{"compound": "Tl6Sb5Bi", "space_group": "No. 115", "system": "-3% uniaxial strain along [100], other dimensions held", "method": "SevenNet-0 (machine-learned potential)", "E_strain [meV atom⁻¹]": 5.030, "uniaxial stress (+ tensile, − compressive) [GPa]": -1.356}
{"compound": "TlGeI3", "space_group": "No. 160", "system": "+1.6% uniaxial strain along [0001]", "method": "GW (G₀W₀@PBE)", "calculated Eg^dir [eV]": 1.572}
{"compound": "Na4TiSiF12", "space_group": "No. 166", "method": "PBEsol", "density [g/cc]": 2.914, "mean NN distance [Å]": 1.979, "cell length a [Å]": 5.421, "cell length c [Å]": 26.59, "average Ti-site bond length (6 nearest neighbors) [Å]": 1.864}
{"compound": "Fe2Ni", "space_group": "No. 164", "system": "+1% biaxial strain in the (0001) plane", "method": "PBE", "density of states within about 0.2 eV of the Fermi energy [states/eV per atom]": 1.006, "Fermi-surface average of vF [10⁵ m/s]": 2.914, "spin polarization ratio near the Fermi energy [%]": -66.91, "maximum site-projected spin moment [μ_B]": 2.572, "E_strain [meV atom⁻¹]": 2.220, "avg. in-plane stress (+ = tension) [GPa]": 2.920}